Simulation summary

Crystal  Symmetry  Case  Functional  ΔEf [eV]
MgSi(BO₃)₂  R3̄  neutral v_{O}, at the O-rich extreme  r2SCAN  6.85
β-lithium beryllium silicate  -  neutral v_{O}, at the O-rich extreme  r2SCAN  6.67
Hf₃AsN  Cmcm  neutral v_{N}, at the N-rich extreme  r2SCAN  3.78
La2FeGaO6  P21/c  neutral O vacancy, O-rich  r2SCAN+U  4.89
Ba3SmIr2O9  P63/mmc  neutral O vacancy, O-rich  r2SCAN  3.23
K3BiAs6Se12  P-3  neutral Se vacancy, Se-rich  r2SCAN  1.25
Hf₂TiO₆  Pbcn  neutral v_{O}, at the O-rich extreme  r2SCAN  6.28
Rb₂Pd₃S₄  Fddd  neutral v_{Pd}, at the Pd-rich extreme  r2SCAN+rVV10  2.45
Gd₃Pd₂Tl₃  P6̄2m  neutral v_{Pd}, at the Pd-rich extreme  r2SCAN  1.74
cobalt arsenic sulfide (CoAsS)  P2₁3  neutral v_{S}, at the S-rich extreme  r2SCAN  3.48
zircon gadolinium vanadate  -  neutral Va_{V}, at the V-rich extreme  r2SCAN+U  12.62
TaMnGe  P-62m  neutral Mn vacancy, Mn-rich  r2SCAN  1.22